Formula, Symmetry, System, Theory, Remark, Result
Y in place of Ga at the 180° domain wall on (11-20) in wurtzite GaN, -, "the armchair inversion boundary, charge 0, one defect per 114 Å² of wall, wall moving held flat", HSE06 on r²SCAN+rVV10 geometries, not checked against measurements, "ΔE‡ of the domain-wall step through the defect, easier direction 2.006 eV; energy barrier for the domain wall to step through the defect in the harder direction 2.006 eV; overall energy barrier for the domain wall to pass the defect, easier direction 2.382 eV; maximum cumulative energy rise as the domain wall passes the defect, harder direction 2.382 eV; barrier to domain-wall motion in the defect-free reference, same wall area 2.262 eV"
rock salt magnesium monoxide, -, "Pt at the Mg position, charge 0, spin 1, about Oh symmetry", r²SCAN on HSE06 geometries, -, net spin magnetization summed over all Mg sites 0.02 electrons; net spin magnetization summed over all O sites 0.67 electrons; net spin magnetization summed over all Pt sites 1.31 electrons
ZnTe (zinc telluride), #216, "O_i diffusion, path: the lowest for long-range travel, charge 0", r2SCAN, not checked against measurements, "migration energy barrier 0.86 eV; activation volume for migration (positive when the barrier increases with pressure) -0.8 Å3; rate of change of the diffusion barrier with equibiaxial tensile strain in the (001) plane, lowest value over orientations -14 meV/%; highest slope of migration energy vs. tensile biaxial strain in the (001) plane among hop orientations 36 meV/%; lowest (signed) strain coefficient of the migration energy among orientations, under uniaxial tension along [110] -7 meV/%; largest (most positive) strain coefficient of the migration energy among orientations, under uniaxial tension along [110] 22 meV/%"
"hydroxylated monoclinic ZrO2(-111), with 4.5 bridging OH per nm²", -, "reaction O-H* + Zr(MeCp)2Me(OMe) → O-Zr(MeCp)2(OMe)* + CH4 (first ligand exchange), 1.33 nm² supercell", r²SCAN+rVV10, -, E_HOMO − E_vac of the slab before the reaction step -6.53 eV; vacuum-aligned lowest empty level of the slab before the surface reaction -2.10 eV; outward dipole moment of the cell at the transition state relative to the unreacted surface 0.51 e Å; Hirshfeld atomic charge q of the H reaction center at the transition state 0.03 e